| formula | case | theory | remark | Hf-177 isotropic HFCC [MHz] | ¹⁷⁷Hf anisotropic hyperfine parameter b (A∥ = a + 2b) [MHz] |
|---|---|---|---|---|---|
| ferroelectric orthorhombic hafnium oxide | Ti(Hf)–O(i), charge -1, spin 1/2, about C1 symmetry, nucleus: Hf with 8 O at 2.08 to 2.46 Å, 2.09 Å from the atom with the most spin | PBEsol on HSE06 geometries | this charge is never the stable one; the electron may be partly the host's own; the isotropic part lacks core polarization | -18.4 | 0.83 |